Compound & Symmetry & Case & Method & Remark & Result & lab value \\
\hline
orthorhombic Ge$_2$N$_2$O & Cmc2$_1$, #36 & - & LAK & doubtful: it includes the strain energy of another functional's geometry & E$_{form}$ -0.7 eV per atom & - \\
Sb2SSeTe & Pm & sheet, 2 layers & PBE+D3(BJ) & - & average distance from each atom to its closest neighbor 2.760 angstrom; thickness d from the bottommost to the topmost atom 16.90 angstrom; average interlayer spacing 9.616 angstrom & - \\
monoclinic ordered Cs$_{0.5}$K$_{1.5}$Se$_3$ & Cm, #8 & - & DFT (LDA) & - & electron band mass 0.56 mₑ & - \\
monoclinic VW$_2$Si$_3$Ge$_3$ & Cm, #8 & - & DFT-PBEsol & - & ρ 9.577 g/cc; average distance from each atom to its closest neighbor 2.588 angstrom; lattice parameter a 12.13 angstrom; unit-cell parameter b 4.567 angstrom; unit-cell parameter c 4.601 angstrom; cell angle beta (conventional cell) 101.4 deg & - \\
pyrite-type platinum diphosphide(001) surface & - & 5.7 Å thick film & DFT-PBEsol & - & E$_{surf}$ 1.4 J/m² & - \\
monoclinic NbWS$_4$ (niobium tungsten sulfide) & Cm, #8 & - & DFT-PBE & doubtful: it includes the strain energy of another functional's geometry & E$_{form}$ -0.9 eV per atom & - \\
Sn2Ge5Si5 & P3m1 & neutral Si-on-Ge antisite (site 2 of 5), 36-atom cell, from the pure elements & MACE-MPA-0 (machine-learned potential) & - & formation energy 0.1 eV & - \\
monoclinic ordered Bi$_2$S$_{1.5}$Te$_{1.5}$ & Cm, #8 & - & DFT-PBEsol & - & volume per atom 29 Å^3/atom & - \\
ordered Sn$_{0.5}$Ge$_{1.5}$PbSe$_3$ & - & freestanding sheet & DFT-PBE & doubtful & E$_{vac}$ − E$_{VBM}$ 5.2 eV & - \\
tetragonal Si (silicon) & I4$_1$/amd, #141 & point defect O$_{i}^{×}$, biaxial ε$_∥$ = +1% on (001), 32 atoms/cell & GFN1-xTB (tight binding) & doubtful & computed maximum bandgap in the neighbourhood of the Fermi energy 0.453 eV; computed energy gap between occupied and unoccupied states 0.453 eV & undoped Si (diamond, Fd-3m): band gap 1.14 eV \\
monoclinic intermetallic Nb$_2$WMo$_2$(100) surface & C2/m, #12 & 6.5 Å thick film & revPBE & doubtful: it includes the strain energy of another functional's geometry & E$_{surf}$ 2.8 J/m² & - \\
AuCuSn2 & Pnnm & - & PET-OMat-S (machine-learned potential) & without LO-TO splitting & maximum zone-center phonon frequency (no LO-TO splitting) 204 1/cm & - \\
Ir2SbAsS2 & P21 & (001) surface, 5.9 Å film & PBE0@PBE & - & computed energy band gap 1.6 eV & - \\
bcc indium(001) surface & - & 11.2 Å thick film & PET-MAD-S 1.6 (machine-learned potential) & - & E$_{surf}$ 0.5 J/m² & In (phase not stated): mean surface energy 0.674 J/m² (high temperature, printed temperature unit doubtful) \\
CuIn2 & C2/m & - & DFT-PBEsol & - & E$_{form}$ 0.1 eV per atom & - \\
orthorhombic Ta$_2$CrSi$_6$ (tantalum chromium silicide) & C222, #21 & (001)-oriented surface, 12.9 Å thick film & r2SCAN+rVV10 & doubtful: it includes the strain energy of another functional's geometry & E$_{surf}$ 2.6 J/m² & - \\